First-principles data

compound, symmetry, case, method, remark, result
hexagonal hafnium nitride HfN, "P6_3/mmc, #194", on the lattice of NbN, r2SCAN meta-GGA, -, density of states N(E) averaged over approximately EF ± 0.2 eV 0.300 states/eV per atom
L12 ScGa3, Pm-3m, -2.25% biaxial strain in the (111) plane, DFT (PBEsol), without LO-TO splitting, top zone-centre optical mode 278 cm-1